1. monoclinic SnHfGe₂O₈ [#12], nitrogen substituting for oxygen (next to 1 Ge, 1 Hf and 1 Sn), 1 in 24: MACE-MPA-0+D3(BJ) (machine-learned potential) substitution energy 4.6 eV
2. trigonal Ti₂Ge [#157], silicon substituting for germanium (site 1 of 2), 1 in 9: HSE substitution energy -0.3 eV
3. antiperovskite SnSr₃O [#221], calcium substituting for strontium, 1 in 24: PET-MAD-S 1.6+D3(BJ) (machine-learned potential) substitution energy 0.0 eV
4. tetragonal Pt₂TiMgSr [#119], cadmium substituting for magnesium, 1 in 5: OFR2 (remark: doubtful: it includes the strain energy of another functional's geometry) substitution energy 0.7 eV